Calculations on thermal ALD of Ru on Ru(0001) using Ru(Me-amd)2(CO)₂ and HCOOH (doses: 10 Pa for 2 s then 100 Pa for 10 s, with 5 s purges, Me-amd: N,N'-dimethylacetamidinate) with a mean-field microkinetic model on r²SCAN+rVV10//rev-vdW-DF2 (worse than guessing on published processes) (remark: this model missed its lab check; the precursor already loosens a ligand as it lands; the model has no sink for the precursor's carbon, so any that stays limits growth; self-limited growth, with solid C favoured) yield a net number of Ru atoms deposited per unit area per cycle at 300 °C of 0.88 atoms/nm².